HSE06@PBE gives tetragonal perovskite potassium niobate a calculated Eg of 3.49 eV.
GGA-PBEsol gives SrCuO2 in No. 63 a DOS near EF (about ±0.2 eV) of 0.168 states/eV per atom.
GGA-PBE predicts that Ge3C in No. 160 (under 4 GPa pressure) has an electronic DOS g(EF) of 0.145 states/eV per atom.
LDA+SOC predicts that NaZn2 in No. 227 (under 2.5 GPa pressure) (remark: doubtful) has a DOS near EF (about ±0.2 eV) of 0.298 states/eV per atom.
DFT-LDA gives manganese phosphorus trisulfide (MnPS3) in No. 12 ((001)-plane biaxial strain: +3%) a net magnetization of 0.00 Bohr magnetons per atom.
GGA-PBEsol gives SnSiO4 in C2 (+0.8% uniaxial strain along [010]) a calculated lowest direct band-gap energy E_dir of 2.984 eV.
HSE06@PBE gives Sr2HfSnO6 in P4/m a calculated Eg of 4.95 eV.
PET-OMAD-S+D3(BJ) (machine-learned potential) gives Al4TeSeS2 in No. 156 a G_VRH of 20.02 GPa, a Hill Young's modulus EH of 50.68 GPa, an elastic stiffness constant C11 of 87.68 GPa, an elastic stiffness constant C12 of 24.23 GPa, an elastic stiffness constant C13 of 16.20 GPa and an elastic stiffness constant C33 of 49.90 GPa.